Simulation summary

Sc6Se5S (space group C2/m), (010) surface, 5.7 Å film; DFT (r2SCAN); work function φ: 3.0 eV
orthorhombic Pb2Se3Sn2Te (space group Amm2, #38); DFT (r2SCAN); hole effective mass (harmonic mean over directions): 0.112 m₀